DFT results

r²SCAN predicts that an O atom (bonded to 2 Ga and 1 Zn; 3.13 Å from the defect) at an O vacancy (charge +2; the missing O was bonded to 2 In, 1 Ga and 1 Zn; nearest metals In at 2.3 Å, Zn at 2.5 Å, In at 3.0 Å, Ga at 3.3 Å and Ga at 3.4 Å) in amorphous InGaZnO4 generated with a cooling rate of 270 K/ps (remark: such values missed their lab check; a learned potential made the glass; includes a lasting rearrangement of the glass) has a quadrupole coupling C_Q of ¹⁷O of 5.03 MHz and a field-gradient asymmetry η of 0.53.